InNb3O9 in P21 was studied in r²SCAN (remark: signs depend on the cell's orientation), where its electrooptic constant r52 equals -1.37 pm/V and its electrooptic constant r41 equals -0.81 pm/V. Within r²SCAN+rVV10, orthorhombic BaGd₂Se₄ in Pnma, orthorhombic (at 600 K) is found to have a single-grain lattice thermal conductivity κl (a axis, 100 nm grain) of 0.65 W/mK, a lattice thermal conductivity along the b axis within a single 100 nm grain of 1.5 W/mK and a lattice contribution to the thermal conductivity along c within one grain of size 100 nm of 0.78 W/mK. O 1s core electrons in orthorhombic yttrium scandate (YScO₃) in Ibca, orthorhombic was studied in HSE06, where its core-electron binding energy (CEBE) measured from the VB top equals 526.12 eV. Within r²SCAN, hexagonal Y₃PdPt₂In₃ in P6̄2m, hexagonal is found to have a SC gap of 0.43 meV, a relative spread of the superconducting gap of 44 %, a London length λL of 63 nm, a superconducting coherence length of 120 nm, a renormalized Sommerfeld coefficient γ0(1 + λep) of 30 mJ/(K² mol of formula units) and a DOS at EF summed over both spin channels of 0.85 per eV per atom.